Na2Cd15Si8O32 (space group P-1, no. 2) by r²SCAN => enthalpy of formation -2.07 eV per atom
BaSr4O5 (barium strontium oxide) (space group R-3m, no. 166) by r²SCAN => enthalpy of formation -2.87 eV per atom
TaWCoPb intermetallic (space group P4/nmm, no. 129) by r²SCAN => enthalpy of formation 0.01 eV per atom
LiAlSnSiN4 (space group I-4, no. 82) by r²SCAN => enthalpy of formation -0.93 eV per atom
KTaN2 (space group Cmce) by r²SCAN => enthalpy of formation -0.98 eV per atom
KAg23Ni7AuF48 (space group P-1, no. 2) by r²SCAN+U => enthalpy of formation -1.54 eV per atom
Ti(SO4)(OH)2 (space group P-1, no. 2) by r²SCAN => enthalpy of formation -1.84 eV per atom
TiWSbAs3 (space group C2/m, no. 12) by r²SCAN => enthalpy of formation -0.30 eV per atom
Th3PaC4 (thorium protactinium carbide) (space group R-3m, no. 166) by r²SCAN+rVV10 => enthalpy of formation -0.48 eV per atom
CaY3BiSi3O13 (space group P-3) by r²SCAN => enthalpy of formation -3.25 eV per atom
Cu7Se4 (space group Pnma) by r²SCANh => enthalpy of formation -0.20 eV per atom
ZnBe2Te3 (zinc beryllium telluride) (space group P61, no. 169) by r²SCAN+rVV10 => enthalpy of formation -0.47 eV per atom
Ni9Pd2B10 (nickel palladium boride) (space group C2/m, no. 12) by PBEsol => enthalpy of formation -0.28 eV per atom
Ba3CaS4 (barium calcium sulfide) (space group Cmmm, no. 65) by r²SCAN+rVV10 => enthalpy of formation -2.40 eV per atom
erbium oxysulfide (space group P-3m1, no. 164) by r²SCAN => enthalpy of formation -3.58 eV per atom
cubic calcium metasilicate perovskite (space group Pm-3m, no. 221) by PBEsol => enthalpy of formation -2.96 eV per atom; vs expt.: CaSiO3 (phase not stated): formation enthalpy -1584 kJ/mol (298 K)
TaIr3Au2 intermetallic (space group P-3m1, no. 164) by r²SCAN => enthalpy of formation -0.37 eV per atom
Pt2AgCd intermetallic (space group R-3m, no. 166) by r²SCAN+rVV10 => enthalpy of formation -0.15 eV per atom
KCuZrS3 (potassium copper zirconium sulfide) (space group P21/m, no. 11) by HSE06 => enthalpy of formation -1.44 eV per atom
Ru2GaAl intermetallic (space group Fm-3m, no. 225) by r²SCAN => enthalpy of formation -0.52 eV per atom
Ni24Ir5 intermetallic (space group I-43m, no. 217) by r²SCAN => enthalpy of formation 0.07 eV per atom
MnHfO4(AsO4) (space group P21/m, no. 11) by r²SCAN+rVV10 => enthalpy of formation -1.91 eV per atom
Ga3F8 (gallium fluoride) (space group C2/m, no. 12) by r²SCAN => enthalpy of formation -2.77 eV per atom
B1 lanthanum arsenide by r²SCAN+rVV10 => enthalpy of formation -1.83 eV per atom; vs expt.: formation enthalpy -73 kcal/mol (NaCl structure)